DFT results

MnFePdNi5 [Amm2] by r2SCAN => bulk elastic modulus 191 GPa
Pt7Al3 [C2/m] by EAM (force field) => bulk elastic modulus 234 GPa
FeNi4Zn2Sn [P4/mmm] by MACE-MPA-0 (machine-learned potential) (remark: not the ground state; doubtful: it relaxed to a cell whose proportions differ from the given one's by over 8%) => bulk elastic modulus 145 GPa
ZrCu4Cd [F-43m] by PBEsol => bulk elastic modulus 147 GPa
Ta5Mn4Co [P4/mmm] by r2SCAN => bulk elastic modulus 246 GPa
ZrNbMnFe [F-43m] by r2SCAN => bulk elastic modulus 196 GPa
MnCoSi [I4mm] by PBEsol => bulk elastic modulus 233 GPa
Li7Ga [P-1] by HSE06 => bulk elastic modulus 19 GPa
MgCdScN [R3m] by PET-OMAD-S (machine-learned potential) => bulk elastic modulus 68 GPa
PrSeCl [P4/nmm] by SevenNet-0 (machine-learned potential) => bulk elastic modulus 62 GPa
Co5Al4Si [P4/mmm] by PET-OMat-S (machine-learned potential) => bulk elastic modulus 181 GPa
LaAsO3 [R3m] by r2SCAN => bulk elastic modulus 49 GPa
Pt2Pd5 [C2/m] by EAM (force field) => bulk elastic modulus 242 GPa
Ag2HgGeS4 [I-42m] by PET-OMAD-S+D3(BJ) (machine-learned potential) => bulk elastic modulus 69 GPa
MgAuAg [I4mm] by MACE-MPA-0 (machine-learned potential) => bulk elastic modulus 78 GPa
Pt2Sn5 [R-3m] by HSE06 => bulk elastic modulus 89 GPa